Calculated properties

amorphous InGaZnO4 cooled from the melt at 270 K/ps, O atom (bonded to 2 In and 1 Ga; 3.20 Å from the defect) at interstitial H (charge +1; as a hydroxyl; nearest metals Ga at 2.4 Å, Ga at 2.6 Å, In at 2.7 Å, In at 2.8 Å and Ga at 2.9 Å) | r2SCAN (remark: not checked against measurements; a learned potential made the glass; without the cell's charged background, about 0.2 eV higher per unit of positive charge; with the core hole its sign may differ) | ΔEB(O 1s, initial state) with respect to the pristine-film O average 0.02 eV | initial-state oxygen 1s core-electron binding energy minus that of the same atom without the defect 0.08 eV